[r²SCAN] Cu2CdSiTeSe3 [Cm]: occupied Te 5s band center relative to the valence band maximum = -11.68 eV, number of electrons in occupied 5p states per Te atom = 4.6, occupied Te 5p band center relative to the valence band maximum = -3.13 eV, number of electrons in occupied 4p states per Se atom = 4.8, occupied Se 4p band center relative to the valence band maximum = -3.77 eV
[r2SCAN+rVV10] Br5IRb2Sn [I4mm]: occupied I 5p band center relative to the valence band maximum = -1.11 eV, number of electrons in occupied 4p states per Br atom = 5.4, occupied Br 4p band center relative to the valence band maximum = -1.67 eV